Task: estimate the r2SCAN molecular dynamics result for the recoil ejection of H from the surface of initially clean Si(100)-p(2×2) (asymmetric dimers) with 5.1 HCl/nm² added (H atom 0.81 Å below the topmost atom, with 1 H-Si bond to the surface, 3.906 eV recoil along the outward surface normal, 1.18 nm² cell, 0 K, single trajectory).
Answer: H rise (t = 2.05 fs) 0.53 Å, H rise (t = 4.59 fs) 1.05 Å, H rise (t = 8.18 fs) 1.52 Å, H rise (t = 14.9 fs) 2.01 Å, H rise (t = 49.8 fs) 2.51 Å and H rise (t = 73.58 fs) 3.06 Å

Q: What does r2SCAN molecular dynamics give for the recoil ejection of H from the surface of OH-bearing amorphous Al2O3, rearranged (outermost H atom with 1 H-O bond to the surface, 6.896 eV recoil along the outward surface normal, 1.11 nm² cell, 0 K, single trajectory) (remark: a learned potential made the glass)?
A: The H rise (t = 1.53 fs) is 0.53 Å, the H rise (t = 3.38 fs) is 1.04 Å, the H rise (t = 6.3 fs) is 1.54 Å, the H rise (t = 11.68 fs) is 2.04 Å and the H rise (t = 19.29 fs) is 2.51 Å.